Calculated properties

Compound & Functional & Energy at the lower step edge relative to the terrace [eV] \\
\hline
Pt adatom at a close-packed Mo(110) step & RPBE & -0.267 \\